{"formula": "CH3N(CH3)CH2CH2NCH3(ads) on NiAl(100) with Al termination", "xc": "r²SCAN+rVV10//rev-vdW-DF2", "remark": "the same calculation in rev-vdW-DF2 missed its lab check", "ΔEf (vs. CH4(g), NH3(g), H2(g)) [eV]": 3.18}
{"formula": "HCHO(a) → HCO(a) + H(a) on Ru(0001) precovered with 1.3 2,3-dimethylbutadiene/nm²", "case": "1.59 nm² cell, dmbd: 2,3-dimethylbutadiene", "xc": "r²SCAN+rVV10//rev-vdW-DF2", "remark": "not checked against measurements; an adsorbed state may be short-lived", "ΔE_rxn (species adsorbed separately) [eV]": -0.29}